DFT results

formula & system & functional & remark & per-O average adsorption energy relative to gaseous H2O minus gaseous H2, negative if exothermic [eV] \\
\hline
atomic O overlayer on the Si-terminated (011) facet of PtSi & axes b < a < c, 5.1 O atoms/nm² & RPBE on rescaled rev-vdW-DF2 geometries & the same calculation in rev-vdW-DF2 missed its lab check on pure metals; the layer reconstructs the surface, and other reconstructions may be lower & -0.80 \\
atomic O overlayer on the Sc-terminated (010) facet of ScSi & axes c < a < b, 10.3 O atoms/nm² & r²SCAN+rVV10 on rescaled rev-vdW-DF2 geometries & the same calculation in rev-vdW-DF2 missed its lab check on pure metals; metastable, as a structure with a displaced host atom lies lower & -1.78 \\
layer of chemisorbed atomic oxygen on stepped Ru(10-15) & 14.8 O atoms/nm² & BEEF-vdW on rescaled rev-vdW-DF2 geometries & the same calculation in rev-vdW-DF2 missed its lab check on pure metals & 0.28 \\